First-principles data

[MACE-MPA-0 (machine-learned potential)] Bi2NiRu [#164], +1.6% biaxial strain in the (0001) plane: average volume per atom = 20.5 A^3/atom
[GGA-PBEsol] InScS2Se [#10]: average distance from the In site to its 4 nearest neighbors = 2.531 Å
[SCAN] Co3Ru3TiTa [#99], -3% biaxial strain in the (001) plane, other dimensions held: calculated band gap = 0.00 eV
[PBE+D3(BJ)] InHgO2 [#99], on the lattice of AuInO2 (remark: doubtful): Fermi-surface average of vF = 4.757 10⁵ m/s
[GGA-PBEsol] Y2Se2Te [#119], at 4 GPa: change in cell volume = -6.760 %
[SCAN] SnTiBa2O6 [#123] (remark: doubtful: it includes the strain energy of another functional's geometry): formation energy from the elements = -2.97 eV/atom
[GGA-PBEsol] SnSiO4 [#65], -1.5% biaxial strain in the (001) plane: maximum distance from Si to its first-shell neighbors = 1.873 Å, strain along the (001) plane normal = 1.067 %
[GGA-PBE] VNbO4 [P-421m]: average volume per atom = 11.1 A^3/atom